{"compound": "trigonal Fe₂Pd", "space_group": "P-3m1, trigonal", "method": "DFT-r2SCAN", "electronic DOS in a window of about ±0.2 eV centered on the Fermi energy [states/eV per atom]": 0.893, "mean Fermi velocity ⟨v_F⟩ [10⁵ m/s]": 3.090, "spin polarization around the Fermi energy [%]": -69.78, "largest on-site spin moment [μB]": 3.135}
{"compound": "tetragonal Sn₂Na", "space_group": "I4/mmm, tetragonal", "method": "DFT-r2SCAN", "electronic DOS in a window of about ±0.2 eV centered on the Fermi energy [states/eV per atom]": 0.428}
{"compound": "AuTlTe2", "space_group": "I-4m2", "method": "PBE+SOC", "electronic DOS in a window of about ±0.2 eV centered on the Fermi energy [states/eV per atom]": 0.598, "mean Fermi velocity ⟨v_F⟩ [10⁵ m/s]": 5.234}
{"compound": "orthorhombic FeCo", "space_group": "Cmmm, orthorhombic", "method": "DFT-PBEsol", "electronic DOS in a window of about ±0.2 eV centered on the Fermi energy [states/eV per atom]": 0.886, "mean Fermi velocity ⟨v_F⟩ [10⁵ m/s]": 3.539, "spin polarization around the Fermi energy [%]": -65.20, "largest on-site spin moment [μB]": 2.598, "structural energy difference relative to the Pmm2 form [meV per atom]": -2.46, "measured": "FeCo (CuZn type, Pm-3m): ordered moment = 3 μB (for Fe, ordered state)"}
{"compound": "orthorhombic Hf₂CSi", "space_group": "Pmmn, orthorhombic", "system": "P = 3 GPa", "method": "AM05", "electronic DOS in a window of about ±0.2 eV centered on the Fermi energy [states/eV per atom]": 0.262}
{"compound": "tetragonal NbTi₂N₃", "space_group": "I4/mmm, tetragonal", "system": "ε_biax = +2.4% in the (001) plane, all other strains zero", "method": "DFT-PBE", "electronic DOS in a window of about ±0.2 eV centered on the Fermi energy [states/eV per atom]": 0.462}
{"compound": "monoclinic VTa₄TiC₄", "space_group": "C2/m, monoclinic", "system": "(001)-plane biaxial strain: +1%", "method": "DFT-PBE", "electronic DOS in a window of about ±0.2 eV centered on the Fermi energy [states/eV per atom]": 0.267}
{"compound": "rhombohedral Mo₂VN₃", "space_group": "R32, rhombohedral", "method": "TPSS", "electronic DOS in a window of about ±0.2 eV centered on the Fermi energy [states/eV per atom]": 0.546}
{"compound": "MnP-type NiSi", "space_group": "Pnma, orthorhombic", "system": "(001)-plane biaxial strain: -1%", "method": "DFT-PBEsol", "electronic DOS in a window of about ±0.2 eV centered on the Fermi energy [states/eV per atom]": 0.298}
{"compound": "cubic Al₂CoRu", "space_group": "Fm-3m, cubic", "system": "uniaxially strained by -2.4% along [111], zero transverse strain", "method": "DFT-PBE", "electronic DOS in a window of about ±0.2 eV centered on the Fermi energy [states/eV per atom]": 0.500, "mean Fermi velocity ⟨v_F⟩ [10⁵ m/s]": 4.764, "strain energy per atom [meV per atom]": 8.619, "tension-positive uniaxial stress [GPa]": -9.499}
{"compound": "CeAuSn", "space_group": "P63mc", "system": "+2% uniaxial strain along [0001], other dimensions held", "method": "RPBE", "electronic DOS in a window of about ±0.2 eV centered on the Fermi energy [states/eV per atom]": 2.486, "spin polarization around the Fermi energy [%]": 95.93, "largest on-site spin moment [μB]": 0.794}
{"compound": "trigonal Ga₃N₂Sb", "space_group": "P3m1, trigonal", "method": "DFT (LDA)", "remark": "doubtful", "electronic DOS in a window of about ±0.2 eV centered on the Fermi energy [states/eV per atom]": 0.222}